crystal	symmetry	case	method	ionization energy [eV]
beta-K2SO4-type Ba2SiO4(100) surface	-	Ba termination above 3 O, Si and BaO, from the bulk band edges	r2SCAN	5.31
Ru2HfSi (ruthenium hafnium silicide)	Fm-3m	(110)-oriented surface, Ru2HfSi termination above Ru2HfSi, from the bulk band edges	HSE06	3.79